crystal & space group & theory & isochoric specific heat at 298 K [J/(g K)] \\
\hline
BeLuRbF$_{6}$ & P2$_{1}$/m, No. 11 & r2SCAN & 0.474 \\
Mg2FeO4 & Cmmm & r2SCAN+U & 0.732 \\
ThSiO$_{4}$ & I4$_{1}$/amd, No. 141 & r2SCAN & 0.323 \\
BiMgK & P4/nmm, No. 129 & r2SCAN+rVV10 & 0.265 \\
GaTeCl & Pnnm, No. 58 & r2SCAN+rVV10 & 0.304 \\
SnB$_{2}$O$_{3}$F$_{2}$ & P31m, No. 157 & r2SCAN+rVV10 & 0.531 \\
SiPN3 & P21 & r2SCAN & 0.651 \\
Mg4B2S6O25 & P-3 & r2SCAN & 0.777 \\